Zr-Sn compound Zr3Sn (space group No. 59); AM05 (remark: doubtful: it includes the strain energy of another functional's geometry); enthalpy of formation -0.39 eV/atom